compound	case	method	remark	Hf IAO charge (ground state) [e]
HfO2/In-terminated InP(001)	Hf atom (bonded to 6 O at 2.01 to 2.25 Å; 1.8 Å into the amorphous HfO2 from the interface) in a stack	DFT-HSE06	one small model of the interface	1.57
a-HfO2/a-Al2O3 stack	Hf atom (bonded to 6 O at 2.04 to 2.24 Å; 2.3 Å from the defect's centre; 3.7 Å into the amorphous HfO2 from the interface) at an O vacancy (charge +1; spin moment 1 μB; 4.1 Å into the amorphous HfO2 from the interface) in a stack	DFT-HSE06	one small model of the interface; includes a wider rearrangement of the stack	1.42
amorphous HfO2 on amorphous In3GaZn2O8	Hf atom (bonded to 6 O at 2.00 to 2.23 Å; 0.1 Å into the amorphous HfO2 from the interface) in a stack	DFT-HSE06	one small model of the interface	1.52
orthorhombic Hf0.5Zr0.5O2(100) on amorphous SiO2	Hf atom (bonded to 7 O at 2.04 to 2.28 Å; 2.5 Å from the defect's centre; 1.4 Å into the orthorhombic Hf0.5Zr0.5O2 from the interface) at an O vacancy (charge 0; 0.7 Å into the amorphous SiO2 from the interface) in a stack	DFT-HSE06	one small model of the interface; the alloy is an ordered stand-in; atoms move off their sites	1.59
HfO2 on GaAs(110)	Hf atom (bonded to 6 O at 1.99 to 2.36 Å; 2.2 Å into the amorphous HfO2 from the interface) in a stack	DFT-HSE06	one small model of the interface	1.60
HfO2 on In-terminated InAs(001)	Hf atom (bonded to 6 O at 2.03 to 2.20 Å; 1.7 Å into the amorphous HfO2 from the interface) in a stack	DFT-HSE06	one small model of the interface	1.58
HfO2 (monoclinic, (001) orientation) on SiO2 (amorphous)	Hf atom (bonded to 6 O at 2.06 to 2.32 Å and 1 Hf at 3.44 Å; 2.3 Å from the defect's centre; 1.5 Å into the monoclinic HfO2 from the interface) at an O vacancy (charge -2; 0.2 Å into the monoclinic HfO2 from the interface) in a stack	DFT-HSE06	one small model of the interface	1.24
amorphous HfO2 on amorphous InGaZn4O7	Hf atom (bonded to 7 O at 2.04 to 2.63 Å; 3.1 Å into the amorphous HfO2 from the interface) in a stack	DFT-HSE06	one small model of the interface	1.43
orthorhombic Hf0.5Zr0.5O2(100) on amorphous Al2O3	Hf atom (bonded to 7 O at 2.07 to 2.29 Å; 1.0 Å into the orthorhombic Hf0.5Zr0.5O2 from the interface) in a stack	DFT-HSE06	one small model of the interface; the alloy is an ordered stand-in	1.60
Hf0.5Zr0.5O2/SiO2/(001) Si heterostructure	Hf atom (bonded to 5 O at 1.96 to 2.17 Å; 0.7 Å into the amorphous SiO2 from the SiO2/Hf0.5Zr0.5O2 interface nearest the channel's upper face) in a stack	DFT-HSE06	one small model of the interface	1.69
HfO2 (amorphous) on MoS2 (monolayer)	Hf atom (bonded to 5 O at 1.93 to 2.42 Å and 1 S at 2.92 Å; 1.4 Å into the amorphous HfO2 from the interface) in a stack	HSE06 on HSE06+D3(BJ) geometries	one small model of the interface	1.49